| formula | symmetry | case | method | remark | result |
|---|---|---|---|---|---|
| diamond cubic Si | Fd-3m | C on Si's site next to Sn on Si's site, charge 0, C3v symmetry, local vibrational mode: the 2nd highest of 2 | HSE06 at r²SCAN's lattice | - | harmonic wavenumber (64-site cell, one k-point) 579 cm-1 |
| α-quartz SiO2(10-10) with 7.6 vicinal silanols per nm² | - | band of the Si-O stretch of OH bonded to Si (mixed with the motion of the slab's own bonds; the lower in wavenumber of 2 such; 5 modes per cell), 1.3 nm² cell | GGA-PBEsol | such values missed their lab check in r2SCAN+rVV10 | harmonic wavenumber (intensity-weighted mean) 888 cm-1 |